Computed values

Crystal & Symmetry & Functional & Reflectance trough wavelength [nm] & Minimum reflectance of the dip [%] \\
\hline
La2Au3Al4Si2 & Cmmm & r²SCAN & 440 & 43 \\
Hf2TaN4 & Fd-3m & r²SCAN & 630 & 9 \\
tetragonal MgZrRh$_2$ & No. 123 & r²SCAN & 410 & 39 \\
hexagonal CaGaAl & No. 187 & r²SCAN & 420 & 38 \\
NbRuGe & P-62m & r²SCAN & 420 & 54 \\
tetragonal Li$_2$RhH$_4$ & No. 139 & r²SCAN & 720 & 27 \\
orthorhombic Mg$_8$Ir$_2$Pt & No. 71 & r²SCAN & 400 & 51 \\
Zr2Pd3 & I4/mmm & r²SCAN & 540 & 34 \\
orthorhombic Sc$_3$AlGe$_2$ & No. 71 & r²SCAN & 500 & 40 \\
Sc4AuSnN & Cmcm & r²SCAN & 630 & 45 \\
V & Im-3m & r²SCAN & 740 & 45 \\
orthorhombic calcium ferrate(IV) & - & r2SCAN+U & 660 & 23 \\
tetragonal Ti$_5$Mn$_4$Ag & No. 123 & r²SCAN & 670 & 50 \\
tetragonal NbNiRuGa & No. 119 & r²SCAN & 410 & 51 \\
tetragonal CuAgZn$_2$ & No. 123 & r²SCAN & 440 & 51 \\
TaPdAu4 & C2/m & r²SCAN & 550 & 48 \\